Task: estimate the r2SCAN+rVV10 result for ZnPtK₂ (P3̄m1, #164).
Answer: shear elastic modulus 11 GPa and Young modulus 29 GPa

Task: estimate the r2SCAN result for ordered Cs₀.₅Na₁.₅ThF₆ (R3, #146).
Answer: shear elastic modulus 9.4 GPa and Young modulus 24.6 GPa